Computed values

Compound & Symmetry & Case & Theory & Remark & Substitution energy [eV] \\
\hline
NbTaAsP & Imm2, No. 44 & Si dopant on an As site, on 1 of 9 sublattice sites & DFT (PBE) & doubtful: it includes the strain energy of another functional's geometry & 0.7 \\
ZrSiS & P4/nmm, No. 129 & Se dopant on a S site, on 1 of 8 sublattice sites & SCAN & doubtful: it includes the strain energy of another functional's geometry & 0.7 \\
Na$_2$CO$_3$ & C2/m, No. 12 & Al dopant on a C site, on 1 of 8 sublattice sites & DFT (PBEsol) & doubtful: it includes the strain energy of another functional's geometry & 1.2 \\
NbSSe & P$\bar{3}$m1, No. 164 & Fe dopant on a Nb site, on 1 of 8 sublattice sites & DFT-LDA & doubtful: it includes the strain energy of another functional's geometry & 1.8 \\
Si & R-3m & Ga substituting for Si, under -2.4% of biaxial strain in the (111) plane, 1 in 32 & PET-OMAD-S (machine-learned potential) & - & 0.4 \\
cubic BaSi$_2$ & - & Sb dopant on a Si site, on 1 of 16 sublattice sites & MACE-MPA-0 (machine-learned potential) & - & 0.0 \\
AlIn$_5$As$_6$ & P1, No. 1 & Ge dopant on an As site (site 4 of 6), on 1 of 12 sublattice sites & MACE-MPA-0 (machine-learned potential) & - & 0.9 \\
Cu3Au-type Ir$_3$Hf & - & Cu dopant on an Ir site, on 1 of 24 sublattice sites & DFT (PBE) & - & 0.8 \\
CaN$_2$ & I4/mmm, No. 139 & Hf dopant on a Ca site, on 1 of 8 sublattice sites & PET-OMAD-S (machine-learned potential) & - & -0.2 \\
W$_2$NbTaS$_8$ & Pmm2, No. 25 & Mo dopant on a W site (site 2 of 2), on 1 of 4 sublattice sites & PBE+D3(BJ) & - & -0.2 \\
wurtzite CdS & P63mc & Al substituting for Cd, 1 in 18 & DFT (PBEsol) & doubtful & -0.1 \\
TaWTiC$_3$ & I4mm, No. 107 & Zr dopant on a Ta site, on 1 of 5 sublattice sites & PBE+rVV10L & doubtful: it includes the strain energy of another functional's geometry & -0.3 \\
IrPtSi2 & P21/m & In substituting for Si (6-fold site), 1 in 16 & SevenNet-0 (machine-learned potential) & - & 0.7 \\
TiAs & P6$_3$/mmc, No. 194 & Pb dopant on an As site (site 2 of 2), on 1 of 16 sublattice sites & MACE-MPA-0 (machine-learned potential) & - & 2.1 \\
Pb$_3$Mg$_3$S$_5$Se & P3m1, No. 156 & Bi dopant on a Pb site (site 3 of 3), on 1 of 12 sublattice sites & DFT (PBEsol) & doubtful & 0.9 \\
HfTi$_2$CN$_2$ & P$\bar{3}$m1, No. 164 & Bi dopant on a Ti site, on 1 of 8 sublattice sites & DFT (PBEsol) & - & 8.2 \\